Calculated properties

With DD-RSH-CAM, we obtain for YTeH (P63/mmc) a computed lowest direct band-gap energy E_dir of 2.324 eV.
Calculations on Mo2Zr3TiC3 (P3m1) with MACE-MPA-0 (machine-learned potential) yield an elastic tensor component C44 of 22.21 GPa, a VRH Poisson's ratio of 0.360, a longitudinal acoustic velocity (polycrystalline average) of 5.441 km/s, an isotropic aggregate V_S of 2.543 km/s and a Debye temperature derived from elastic moduli of 350.5 K.
Calculations on monoclinic Mo2ZrO8 (C2/c) (-1% [100] uniaxial strain) with r2SCAN yield a lowest zone-center optical phonon frequency (negative if imaginary) of 66.75 cm^-1, an ε_∞ (isotropic average) of 4.535 and a direction-averaged n(0) of 2.130.
With r2SCAN, we obtain for AlCo (P213) an average volume per atom of 11.8 Å³/atom.
With vdW-DF2, we obtain for SrBaSi (F-43m) a lowest zone-center optical phonon frequency (negative if imaginary) of 94.83 cm^-1.
With PBEsol, we obtain for Zn2Cu3Y (Cmmm) a longitudinal acoustic velocity (polycrystalline average) of 4.900 km/s, an isotropic aggregate V_S of 2.599 km/s and a Debye temperature derived from elastic moduli of 350.7 K.
Calculations on InYO2S (P4mm) with HSE06+BSE yield an index of refraction n at a wavelength of 589 nm accounting for electron-hole attraction of 2.317.
Calculations on Al6GaBN8 (P-4m2) with PET-OMat-S (machine-learned potential) yield an elastic tensor component C44 of 178.7 GPa, a VRH Poisson's ratio of 0.229, a calculated Vickers hardness (empirical relation) of 19.98 GPa, a longitudinal acoustic velocity (polycrystalline average) of 10.18 km/s, an isotropic aggregate V_S of 6.038 km/s and a Debye temperature derived from elastic moduli of 920.0 K.